Simulation summary

Crystal; Space group; Method; Result; experimental value
Hf4AgZnN2 (hafnium silver zinc nitride); P-6m2; DFT-PBEsol; minimum optical phonon frequency ω_min at the Γ point (imaginary modes negative) 38.27 cm⁻¹; -
LaSc2NSe2; P-3m1; DFT-r2SCAN; minimum optical phonon frequency ω_min at the Γ point (imaginary modes negative) 92.35 cm⁻¹; -
NbPt; Pmma; DFT-PBEsol; minimum optical phonon frequency ω_min at the Γ point (imaginary modes negative) 90.94 cm⁻¹; -
Hg4CdTe5 (mercury cadmium telluride); I-4m2; DFT-PBEsol; "Hill-averaged shear modulus G_H 13.98 GPa; E_Hill 37.74 GPa; C11 65.51 GPa; C12 24.49 GPa; C13 36.25 GPa; C33 51.08 GPa"; Hg0.8Cd0.2Te (alloy, F-43m): Young's modulus = 48.1 GPa (single crystal, (111) face, Bridgman-grown)